Calculated properties

With r²SCAN-L, we obtain for hexagonal gallium aluminum arsenide (GaAl₂As₃) [P6₃mc] a theoretical lowest direct bandgap of 1.354 eV.